Compound, Symmetry, Case, Method, Remark, Defect formation energy [eV]
Zn2GeSiN4, No. 121, "neutral V_Si, supercell size: 40 atoms, reference: pure elements", WC, doubtful: it includes the strain energy of another functional's geometry, 10.89
H4MnO2Cl2, No. 12, "neutral V_H, supercell size: 36 atoms, reference: pure elements", DFT-PBEsol, not the ground state, 1.31
Hf2ZrAgN, No. 123, "neutral B_i, supercell size: 30 atoms, reference: pure elements", DFT-PBEsol, -, -0.09
BaPt2Ga2, I4/mmm, "neutral Ga vacancy, 25-atom cell, from the pure elements", DFT-PBEsol, -, 1.69